DFT results

RuCr3Ta4N4 (I4mm); DFT-PBEsol (remark: doubtful); D(E) averaged from about 0.4 eV below to about 0.4 eV above EF 0.468 states/eV per atom
WMoKCs3O8 (P3m1); DFT-HSE06; lowest optical-branch frequency at the BZ center (negative for an imaginary mode) 15.79 cm^-1
BiIn4P3 (P-43m); PET-OMAD-S (machine-learned potential); incompressibility 54 GPa
AlHg2 (P63mc); DFT-r2SCAN; D(E) averaged from about 0.2 eV below to about 0.2 eV above EF 0.360 states/eV per atom